Computed values

PBEsol gives La2Cr4Si3GeC2 in I4mm (remark: doubtful: the cell and its end members may not have kept one structure) an energy of mixing from LaCr2Si2C and LaCr2Ge2C in the P4/mmm structure of -0.476 meV/atom. LDA+SOC predicts that LaCr2SiGeC in P4mm (remark: doubtful: it includes the strain energy of another functional's geometry) has an energy of mixing from LaCr2Si2C and LaCr2Ge2C in the P4/mmm structure of 23.64 meV/atom.